DFT results

transition state of the first step of aqueous silicon–nitrogen bond cleavage by HCl in the silicon nitride model compound Si(NHSiH3)2F–NHSiH3, 3 further explicit waters, etchant at 1 mol/L, its parts already together, associative path; at this point: Si-Cl forms by B3LYP-D4/C-PCM => Si-N distance (bond to the leaving group) 1.822 Å, magnitude of the imaginary frequency 68 cm-1, Si-Cl distance (forming bond) 2.840 Å, angle between the forming bond and the bond to the leaving group 83 degrees
H absorbed interstitially just under the Si-terminated IrSi(011) surface, axes b < a < c, the most weakly bound atom of an adsorbed layer of 10.2 H atoms/nm² (8 per cell), with the others left on the surface, most stable site up to 2.15 Å deep by rev-vdW-DF2 => height of H above the clean surface's top atoms -1.59 Å, distance from H to the nearest Ir 1.82 Å, distance from H to the nearest other H of the layer 2.97 Å, Bader charge of H -0.04 e
Zn-doped rutile TiO2 with 1 Zn replacing Ti and 2 interstitial H per 8 formula units, most stable arrangement identified, unstressed, Cm (No. 8), ideal rutile frame with a ≤ b, mechanically clamped monodomain at 0 K by DFT (PBEsol) (remark: the same calculation in r2SCAN+rVV10 missed its lab check; undoped rutile TiO2 comes out much too soft) => permittivity between fields of ±1 MV/cm (along c) 95.6, polarization induced by 1 MV/cm (along c) 8.38 μC/cm², energy density stored at 1 MV/cm (along c) 4.15 J/cm³
Mo (Im-3m), step along [010] on the (100) surface, unreconstructed, one layer high, from the vicinal (501) surface with terraces 7.8 Å wide by DFT (PBEsol) (remark: the same calculation in r2SCAN+rVV10 missed its lab check; not converged with the slab's thickness or the k-mesh) => step formation energy per period 39 meV, step formation energy per length 12.4 meV/Å
low-density non-crystalline InGaZnO4 (mass density 5.53 g/cm³), Zn atom (bonded to 4 O; 4.00 Å from the defect) at an O vacancy (charge +2; the missing O was bonded to 2 In and 1 Zn; nearest metals In at 2.2 Å, In at 2.4 Å, Zn at 2.6 Å, Zn at 3.7 Å and Zn at 3.7 Å) by DFT (r2SCAN) (remark: not checked against measurements; a learned potential made the glass; without the cell's charged background, about 0.2 eV higher per unit of positive charge; with the core hole its sign may differ) => initial-state Zn 1s binding-energy shift (relative to its element's mean in the defect-free film) 0.20 eV, initial-state Zn 1s binding-energy shift (relative to the same atom without the defect) 0.02 eV
V_O with 2 added H near the a-Al2O3/a-InGaZnO4 interface, a-Al2O3 side of interface 2, d = 0.4 Å by DFT (r2SCAN) (remark: one site in one model; includes a wider rearrangement of the stack; an unsure charge correction; a lower structure may be missing; the passivant doesn't stay bonded at the defect; not checked against measurements) => binding energy (positive if bound) relative to 2 separate atoms of interstitial H 5.2 Å into the amorphous Al2O3 (Fermi level at the VBM of amorphous InGaZnO4) 0.04 eV, binding energy (positive if bound) relative to 2 separate atoms of interstitial H 5.2 Å into the amorphous Al2O3 (Fermi level at mid-gap of amorphous InGaZnO4) 0.04 eV, binding energy (positive if bound) relative to 2 separate atoms of interstitial H 5.2 Å into the amorphous Al2O3 (Fermi level at the CBM of amorphous InGaZnO4) 0.04 eV
diamond cubic Si (Fd-3m), Al on Si's site, charge -1, Td symmetry, atom: the defect's Al, with 4 Si as neighbours by RPBE at r2SCAN's lattice => single-atom (Einstein) wavenumber (stiffest axis, with all other atoms held, 64-site cell, one k-point) 348 cm-1
dried amorphous SiO2, with strained, exposed Si and 1.4 free OH per nm², F atom (bonded to Si of the surface) of reacted WF6 (split into F5W (on O) and F (on Si)), coverage 0.69 per nm² by HSE06 ΔSCF on r2SCAN+rVV10 geometries (remark: its lab check passed, but had no case like this; one small patch, and a learned potential made the glass; the surface is metastable, as it has a lower form; other products may be lower) => core-level F 1s binding energy (from the vacuum level of the adsorbate-free surface, calibrated to one measured line) 692.60 eV
amorphous Al2O3 with 7.2 OH/nm², reaction O-H* + Mo(MeCp)(CO)2(NO) → O-Mo(CO)2(NO)* + MeCpH (Mo(MeCp)(CO)2(NO) = dicarbonyl(methylcyclopentadienyl)(nitrosyl)molybdenum) at a full inhibitor layer of (dimethylamino)trimethylsilane (bound by SiMe3(NMe2) + H* → SiC3H9* + C2H7N; 2.7 per nm²), less one molecule per cell,, 10 Pa gas pressure, 1.11 nm² cell by transition-state theory on rev-vdW-DF2//r2SCAN+rVV10 (remark: not checked against measurements; an unconfirmed saddle; one patch of a glass that a learned potential made; the slab has a lower form; with estimated vibrations) => log10 of the net rate per site in s⁻¹, ignoring competing reactions (150 °C) -13.4, log10 of the net rate per site in s⁻¹, ignoring competing reactions (250 °C) -11.3, log10 of the net rate per site in s⁻¹, ignoring competing reactions (350 °C) -9.8
orthorhombic PtCaP (Pmc2_1), at the r2SCAN equilibrium geometry, lattice constants ordered a < c < b by DFT (r2SCAN) (remark: its Fermi surface is small, so slight doping could change this greatly; it has a gap, or nearly one, in some functional, so may be no metal) => ballistic conductance per area (across the (001) plane) 0.0134 ×10¹⁵ S/m², ballistic conductance per area (across the (100) plane) 0.0214 ×10¹⁵ S/m², ballistic conductance per area (across the (010) plane) 0.0207 ×10¹⁵ S/m², ballistic conductance per area (across the (110) plane) 0.0212 ×10¹⁵ S/m², ballistic conductance per area (across the (101) plane) 0.0195 ×10¹⁵ S/m², ballistic conductance per area (across the (011) plane) 0.0170 ×10¹⁵ S/m²
H interstitial in an amorphous In-Zn mixed oxide (In:Zn = 1:5 by moles of metal), mean over sites, E_F = E_CBM, vs. ½H2 by HISS (remark: a learned potential made the glass; not checked against measurements; some of its traps are shallow in r2SCAN, and may ionise in a larger cell) => formation energy (charge -1) 0.49 eV
the gas-phase dissociation C6H5Cl → C6H4Cl (SMILES Clc1[c]cccc1) + H, parent molecule: chlorobenzene by CCSD(T)//ωB97X-D3(BJ) (remark: not checked against measurements) => bond dissociation energy at 0 K 4.88 eV
ionizing collision of an electron with a free CuClBr molecule producing CuCl + Br⁺ + 2e by CCSD(T)//ωB97X-D3(BJ) (remark: not checked against measurements) => thermochemical threshold energy at 0 K 13.68 eV
near-interfacial V_O defect with one H atom added, a-SiO2 on a-InGaZnO4, model #2, a-SiO2 side of interface 2, d = 1.8 Å by hybrid DFT (HSE06) (remark: one site in one model) => net spin moment (charge state +1) 0.00 μB, length of the H atom's shortest bond, to Si (charge state +1) 1.466 Å, intrinsic atomic orbital (IAO) charge of the H atom (charge state +1) -0.17 e
dissociation step *CCHCHCO → *CHCHC + *CO on the (0001) facet of Ru by harmonic transition-state theory on optB88-vdW//rev-vdW-DF2 (remark: the same calculation in rev-vdW-DF2 missed its lab check on barriers; the saddle is mainly another motion than the bond's breaking) => log10 of the forward rate constant in s⁻¹ (200 °C) 5.5, log10 of the forward rate constant in s⁻¹ (300 °C) 6.9, log10 of the forward rate constant in s⁻¹ (400 °C) 7.8, log10 of the backward rate constant in s⁻¹ (300 °C, per site at unit coverages) 2.1
wurtzite GaN (P6_3mc), manganese at an interstitial site (Mn_i) by hybrid DFT (HSE06) => distance from the Mn atom to its nearest neighbour, N (charge +2) 2.01 Å, distance from the Mn atom to its nearest neighbour, N (charge +1) 1.92 Å